According to r2SCAN, trigonal GaAlBP₃ (P3m1, no. 156) (biaxial ε_∥ = -0.75%, (0001) plane) has a strain energy of 1.436 meV/atom and an average in-plane normal stress (+ tensile, − compressive) of -1.680 GPa.

According to PET-OMAD-S (machine-learned potential), chalcopyrite ZnSiN₂ (biaxial ε_∥ = +2.4%, (001) plane) has a strain energy of 9.452 meV/atom and an average in-plane normal stress (+ tensile, − compressive) of 5.973 GPa.

At the PET-OMAD-S (machine-learned potential) level, La3In2 (Immm) (-1.2% biaxial strain in the (010) plane) shows a strain energy of 1.920 meV/atom and an average in-plane normal stress (+ tensile, − compressive) of -0.863 GPa.

At the r2SCAN level, orthorhombic Cs₃H₂F (Immm, no. 71) (biaxial ε_∥ = -0.75%, (001) plane) shows a strain energy of 0.273 meV/atom and an average in-plane normal stress (+ tensile, − compressive) of -0.197 GPa.